Calculated properties

* Cr3Au (Pm-3n): WC DOS near E_F (about ±0.2 eV) 1.131 states/eV per atom, isotropic shear modulus μ (Hill approximation) 9.23 GPa, VRH Young's modulus 27.38 GPa, elastic stiffness coefficient c11 271.5 GPa, elastic stiffness coefficient c12 261.0 GPa, elastic stiffness coefficient c44 13.42 GPa
* BaInGaO4 (Imma): N12 theoretical band-gap energy 1.60 eV
* Ru7Co (Fm-3m): DFT-LDA (remark: doubtful: it includes the strain energy of another functional's geometry) enthalpy of formation 0.15 eV per atom
* Ruddlesden–Popper Sr3V2O7 (I4/mmm), uniaxial strain ∥ [100]: +2.4%: CHGNet 0.3.0 (machine-learned potential) atomic volume 13.1 A^3/atom